- Pd2Pt6Si (Immm, no. 71): r²SCAN (remark: doubtful: the cell and its end members may not have kept one structure) alloy formation enthalpy from the I4/mmm parent compounds Pd8Si and Pt8Si 1.641 meV per atom